Computed values

trigonal La6Co2Pd intermetallic in P-31m
functional: PET-OMat-S (machine-learned potential)
elastic stiffness c44: 5.61 GPa
Poisson's ratio (Voigt–Reuss–Hill average): 0.331
longitudinal wave speed cL in a polycrystal: 2.347 km/s
polycrystalline transverse sound velocity: 1.180 km/s
elastic Debye temperature θD: 123.3 K

orthorhombic PtCo3 intermetallic in Fmmm
functional: MACE-MPA-0 (machine-learned potential)
elastic stiffness c44: 134.9 GPa
Poisson's ratio (Voigt–Reuss–Hill average): 0.284
longitudinal wave speed cL in a polycrystal: 5.479 km/s
polycrystalline transverse sound velocity: 3.007 km/s
elastic Debye temperature θD: 432.6 K